| Compound | Space group | Case | Method | Result |
|---|---|---|---|---|
| InGa3As4 | P-43m | - | r²SCAN+rVV10 | D_calc 5.43 g/cm^3; formation energy with respect to competing phases 20 meV/atom; cohesive energy per atom 3.40 eV per atom |
| CuCr2S4 | Fd-3m | (100) surface | DFT (r2SCAN) | specific surface energy 0.77 J m⁻² |
| triclinic CrTa17N9 | P1 | - | DFT (r2SCAN) | modulus of elasticity in shear 128 GPa; Young modulus 334 GPa |
| hexagonal Cr8B | P63mc | - | DFT (r2SCAN) | D_calc 6.48 g/cm^3; formation energy with respect to competing phases 209 meV/atom; cohesive energy per atom 3.67 eV per atom |
| orthorhombic Cs2Au3 | Immm | (001) surface | DFT (r2SCAN) | specific surface energy 0.16 J m⁻² |
| NbRuS4 | Pc | - | r²SCAN+rVV10 | net magnetic moment μ 0.00 μB per atom |
| NbSi | Cmcm | (010) surface | DFT (r2SCAN) | E_vac − EF 4.56 eV |
| tetragonal Ag2Zn2O5 | P42mc | - | DFT (r2SCAN) | volume 13.5 Å3/atom |